Computed values

We ran r2SCAN on Nb1 Pt5 Ta3 in Imm2 and found that its volume is 16 Å3/atom.
When Pd2 Pr1 Si2 in I4/mmm is calculated with PBEsol (remark: not the ground state), the volume is 17 Å3/atom.
When the (11-20) C1 Sc1 Sn1 Zr1 surface in P-6m2 (film 8.3 angstroms in thickness) is calculated with BEEF-vdW, the E_vac − EF is 3.6 eV.
When the (110) Au4 Bi1 Pd5 surface in P4/mmm (film 4.7 angstroms in thickness) is calculated with SevenNet-l3i5 (machine-learned potential), the γ_surf is 0.8 J/m².
We ran LDA on Ge11C in C2 (remark: doubtful: it includes the strain energy of another functional's geometry) and found that its heat of formation is 0.3 eV/atom.
When Rh at the Ta position (Rh(Ta)) in Ta1 Te4 in C2/c (1 out of 6) is calculated with PET-OMat-S (machine-learned potential), the substitution energy is 1.7 eV.
We ran MACE-MPA-0+D3(BJ) (machine-learned potential) on Zn at the Ga position (Zn(Ga)) in Au1 Ga1 Zr1 in Pnma (1 out of 8) (remark: doubtful: the cells may differ in a second way, such as a distortion that only some of them made, so their differences needn't come from the stated change) and found that its substitution energy is 0.2 eV.
When Ru1 Ti3 Zn2 in P4/mmm is calculated with HISS, the density of electronic states g(E) within roughly 0.2 eV on either side of the Fermi level is 0.252 states/eV per atom.
When the (110) surface of TiMnRuAl in F-43m (8.4 Å film) is calculated with WC, the magnetic moment per atom is 0.6 μB per atom.
When Ge at the Al position (Ge(Al)) in Al1 Fe1 O6 Sr2 in P4/mmm (1 out of 4) is calculated with r2SCAN, the substitution energy is 2.2 eV.
We ran r2SCAN on the (100) Ba1 Co1 Fe1 P2 surface in I-4m2 (film 7.4 angstroms in thickness) (remark: doubtful) and found that its density of electronic states g(E) within roughly 0.2 eV on either side of the Fermi level is 0.389 states/eV per atom, its spin polarization near the Fermi level is -19.59 % and its maximum spin magnetic moment on a single atom is 2.396 μ_B.
When the neutral Ti vacancy (V(Ti)) in N1 Ti2 in P-3m1 (N-rich case, periodic cell with 27 atoms) is calculated with PBEsol, the formation energy is 1.8 eV.
We ran HSE06 on Ru substituting for Cr in CrIr3 in Pm-3m (1 in 8) and found that its density of electronic states g(E) within roughly 0.4 eV on either side of the Fermi level is 0.528 states/eV per atom, its spin polarization near the Fermi level is 36.74 % and its maximum spin magnetic moment on a single atom is 2.982 μ_B.
We ran mTASK on the neutral Si vacancy (V(Si)) in Mg1 O8 Si2 Zn3 in C2 (supercell size: 28 atoms) and found that its calculated ε(lowest unoccupied) − ε(highest occupied) is 2.156 eV.
When a substitutional Al dopant (Al(W)) (12-fold site) in beta-W (1 out of 32) is calculated with HSE06, the density of electronic states g(E) within roughly 0.4 eV on either side of the Fermi level is 0.351 states/eV per atom.
When the (11-20) surface of LiN3 in R-3m (8.1 Å film) is calculated with sX-LDA, the calculated band gap is 4.3 eV.